Computed values

GaN(0001) with 0.75 ML OH and 0.25 ML H<sub>2</sub>O on top Ga sites, recoil ejection of H2O from the surface, kick along the outward normal to the group H2O as a whole, which has 1 O-Ga bond to the surface and whose O lies 0.52 Å below the highest atom, 1.05 nm² cell at 0 K / r²SCAN / pre-kick O-Ga surface-attachment bond length: 1.95 angstrom / mean O–H bond distance within the group prior to the kick: 1.01 angstrom / total Bader charge of the group before recoil: 0.06 e / pre-kick Bader charge of the kicked O: -1.37 e / avg. Bader charge (bonded Ga neighbors, pre-kick): 1.67 e